Calculated properties

Task: estimate the DFT (r2SCAN) result for AuCu (C2/m).
Answer: colour CIELAB (L*) 84, colour CIELAB (a*) 1, colour CIELAB (b*) 9 and colour CIELAB (C*) 9

Task: estimate the DFT (r2SCAN) result for LaPdPtSi (P4/nmm).
Answer: colour CIELAB (L*) 73, colour CIELAB (a*) -2, colour CIELAB (b*) 4 and colour CIELAB (C*) 5

Q: What does DFT (r2SCAN) give for SnPd2Sr2 (C2/c)?
A: The colour CIELAB (L*) is 79, the colour CIELAB (a*) is -1, the colour CIELAB (b*) is 9 and the colour CIELAB (C*) is 9.

Q: What does DFT (r2SCAN) give for Be13Tb (Fm-3c)?
A: The colour CIELAB (L*) is 74, the colour CIELAB (a*) is 0.00, the colour CIELAB (b*) is 4 and the colour CIELAB (C*) is 4.